Computed values

- Cs2LiTlCl6 (space group Fm-3m): r2SCAN meta-GGA a-axis length 10.42 Å